Compound  Symmetry  Theory  Reflectance (450 nm) [%]  Reflectance (550 nm) [%]  Reflectance (633 nm) [%]  Reflectance (650 nm) [%]
tetragonal Er2Ni2Sn  P4/mbm, No. 127  r²SCAN  52  54  57  57
cubic NbSi  P213, No. 198  r²SCAN  47  50  54  54
hexagonal CaCu3Al2  P6/mmm, No. 191  r²SCAN  53  53  58  61
Sc2Rh2Zn15  R-3m  r²SCAN  51  58  64  65
orthorhombic VPd2  Immm, No. 71  r²SCAN  62  62  60  60
tetragonal La3YPd12  P4/mmm, No. 123  r²SCAN  52  51  49  48
monoclinic TaWAl2  Pm, No. 6  r²SCAN  51  54  52  52
tetragonal CaIr2P  I41/amd, No. 141  r²SCAN  49  53  53  53
YNi5B2  Immm  r²SCAN  58  60  64  65
orthorhombic TiV2C2  Immm, No. 71  r²SCAN  47  54  52  51
monoclinic Y4Au2In5  P2/m, No. 10  r²SCAN  50  53  55  55
rhombohedral CaPb2As2  R-3m, No. 166  r2SCAN+rVV10  49  45  42  42
orthorhombic YSc4S5  Immm, No. 71  r²SCAN  25  65  80  82
orthorhombic La2Pt8Sb  Amm2, No. 38  r²SCAN  51  55  59  60
orthorhombic NbPt4  Imma, No. 74  r²SCAN  63  62  61  61
hexagonal Ti3Ni2Cu3  P-62m, No. 189  r²SCAN  55  52  56  56